ScHf2Zr3N6 (C2/m), (010) surface, 4.8 Å film / HISS (remark: doubtful: it includes the strain energy of another functional's geometry) / surface energy 3.43 J/m²
Fe2Pt2Ni5 (C2/m), (001) surface, 12.5 Å film / r²SCAN / surface energy 1.70 J/m²
(100) CoIn₅ surface (#140), 3.5 Å film / HSE (remark: doubtful: it includes the strain energy of another functional's geometry) / surface energy 0.52 J/m²
AuBi (Fddd), (010) surface, 9.1 Å film / GGA-PBEsol / surface energy 0.63 J/m²